Computed values

Formula	Symmetry	Functional	Volume [Å³ per atom]
tetragonal ordered Cs1.5Na0.5S	P-4m2, tetragonal	BEEF-vdW	42.7